Computed values

Formula  Case  Functional  Remark  A<sub>iso</sub>(¹⁷⁷Hf) [MHz]  Axial part (A∥ − A<sub>iso</sub>)/2 of the ¹⁷⁷Hf hyperfine tensor [MHz]
baddeleyite-type HfO<sub>2</sub>  complex of a substitutional tungsten impurity at the hafnium site and a substitutional carbon impurity at the oxygen site, charge -2, spin 1, on the O site with 4 Hf at a mean 2.20 Å, about C1 symmetry, nucleus: Hf with 6 O at 2.08 to 2.27 Å and 1 C at 2.16 Å, 3.26 Å from the atom with the most spin  DD-PBE0 on HSE06 geometries  hardly checked against measurements for such a metal; the isotropic part lacks core polarization  22.4  -0.58